Calculated properties

Sc₂TeS (#194) by DFT (r2SCAN) (remark: doubtful) => bulk resistivity at room temperature 38 μΩ-cm
TaMo₄VC₃ (#156) by DFT (PBEsol) => bulk resistivity at room temperature 15 μΩ-cm
PdCu₇ (#225) by DFT (r2SCAN) => bulk resistivity at room temperature 2 μΩ-cm
YRu2Ga3 (P6/mmm) by DFT (r2SCAN) => bulk resistivity at room temperature 73 μΩ-cm
NbW₃CN₃ (#187) by DFT (r2SCAN) => bulk resistivity at room temperature 23 μΩ-cm
Ti4Zn (I4/mmm) by DFT (r2SCAN) => bulk resistivity at room temperature 65 μΩ-cm
Sc₄BSe₃ (#65) by DFT (PBEsol) => bulk resistivity at room temperature 24 μΩ-cm
W₂IrPt (#47) by DFT (PBEsol) => bulk resistivity at room temperature 18 μΩ-cm